Formula  Symmetry  System  Functional  Result
O4Sc2Zn  Fd-3m  ion: Cu, by: interstitial, directions: 1  a learned potential (on structures that it relaxed and DFT didn't)  migration barrier for interstitial Cu along the easiest path, by a learned potential 0.148 eV
Sr2NiWO6  I4/m  (001) surface  r²SCAN+U  surface energy 1.3 J/m²
Se4Ti3  C2/m  -  r2SCAN meta-GGA  bulk modulus 68 GPa
K2ZrGe2O7  C2/c  neutral O vacancy  HSE06 hybrid DFT  change of the net moment by a vacancy 0.00 μB
InGaS3  P61  -  HSE06 hybrid DFT  volume 24 Å³ per atom
Ag3GeP7  P21/m  -  HSE06 with spin-orbit coupling where it matters, averaged at 300 K, over all directions  mean hole mass in HSE06 0.59 mₑ
SnSeS  P21/c  -  r²SCAN+rVV10  calculated least direct gap 1.83 eV
Er5P4Se  Immm  -  r2SCAN meta-GGA  shear modulus 68 GPa; Young's modulus 165 GPa